Computed values

We ran r2SCAN+rVV10 on a free-standing (100) slab of polar orthorhombic (Pca21) HfO₂ with 6 cation layers (top and bottom surfaces each with 1 adsorbed H₂O per 25 Å² cell, polar direction c) (remark: not checked against measurements; the bare film is only metastable; sensitive to the arrangement of H) and found that its change in ionization potential relative to the bare film (from the bulk VBM, averaged over both surfaces) is -0.81 eV.